Computed values

With hybrid DFT (HSE06), we obtain for Ba3WO6 (space group No. 225) a mean electron effective mass of 0.64 electron masses.

Calculations on WAlO4 (space group No. 12) (biaxially strained by +1.2% in the (001) plane) with v2-sregTM (remark: doubtful) yield a mean electron effective mass of 3.78 electron masses.

With DFT (r2SCAN), we obtain for wurtzite BP (shear strain of +6.75% between the [1-100] and [11-20] directions) a mean electron effective mass of 0.31 electron masses. Experiment gives unstrained BP (zincblende, F-43m) an electron mass of 0.67 m_e (300 K).

With TASK, we obtain for CaTiN2 (space group P3m1) a mean electron effective mass of 2.14 electron masses.